Crystal  System  Functional  Remark  E<sub>slab</sub>+ads − E<sub>slab</sub> − E<sub>ads</sub>,free [eV]
NH3 adsorbed on dried amorphous SiO2, with strained, exposed Si and 1.4 free OH per nm²  coverage 0.69 per nm², intact  r2SCAN+rVV10  this method missed its lab check; one small patch, and a learned potential made the glass; the surface is metastable, as it has a lower form  -1.58